[HSE06 hybrid DFT] In2Al3P4Sb (Imm2): theoretical VBM–CBM gap = 1.70 eV
[TM] Ag2HgSiSe2Te2 (Fmm2) (remark: doubtful: the gap is so narrow that the bands may be crossed or inverted): theoretical VBM–CBM gap = 0.06 eV
[HSE06 hybrid DFT] Hg2Cd2S3Se (Pmm2): theoretical VBM–CBM gap = 1.00 eV
[r2SCAN meta-GGA] CrBi4Te7 (C2/m), +1.6% biaxial strain in the (010) plane: theoretical VBM–CBM gap = 0.00 eV